Formula, System, Functional, Remark, Internuclear distance of the molybdenum-oxygen bond [Å], Lower end of the Mo–Mo bond-length range [Å], Maximum bond distance r_max(Mo–Mo) [Å], Interatomic distance of the Mo-C bond (substrate to adsorbate) [Å], Interatomic distance of the Mo-O bond (substrate to adsorbate) [Å]
"p(2×1)-O/Mo(110) (0.5 ML, threefold hollow)", "surface Mo atom (bonded to O and 10 Mo, and to C and O of the adsorbate; 1.1 Å below the adsorbate-free surface's top heavy atom; one of 3 alike) beside intact adsorbed tricarbonyl(1,3-cyclohexadiene)ruthenium, coverage 0.89 × 10¹⁴ cm⁻²", r2SCAN+rVV10, a bond of the surface opens, 2.03, 2.67, 3.23, 2.23, 2.30